tetragonal CaMg2Ge2 in P4/nmm, #129 by r2SCAN meta-GGA => energy of formation -0.42 eV per atom
rhombohedral Cs3Y3USe8 in R-3m, #166 by r2SCAN+rVV10 => energy of formation -1.95 eV per atom
CaIn2Bi in P4/mmm by r2SCAN+rVV10 => energy of formation -0.46 eV per atom
tetragonal Sr5Tl3 in I4/mcm, #140 by r2SCAN meta-GGA => energy of formation -0.41 eV per atom
orthorhombic LaMg4Ir in Pmma, #51 by r2SCAN meta-GGA => energy of formation -0.34 eV per atom
orthorhombic zirconium pyroarsenate (ZrAs2O7) in Pnnm, #58 by r2SCAN meta-GGA => energy of formation -2.01 eV per atom
monoclinic Ba2SrSn2As4 in C2/m, #12 by r2SCAN+rVV10 => energy of formation -0.90 eV per atom
orthorhombic ordered W0.8125Mo0.1875 in Amm2, #38 by r2SCAN meta-GGA => energy of formation 0.00 eV per atom